crystal	system	method	remark	C_Q (e²qQ/h) of ¹⁷O [MHz]
InGaZnO$_{4}$ (amorphous, low density, 5.24 g/cm³)	O atom (bonded to 2 In and 1 Ga; 2.81 Å from the defect) at an O vacancy (charge +2; the missing O was bonded to 2 Ga and 1 Zn; nearest metals Zn at 2.3 Å, Ga at 2.5 Å, Ga at 2.7 Å, In at 3.3 Å and Ga at 3.8 Å)	LAK on r2SCAN geometries	such values missed their lab check; a learned potential made the glass; includes a lasting rearrangement of the glass; the sign means little, as η is near 1	-2.77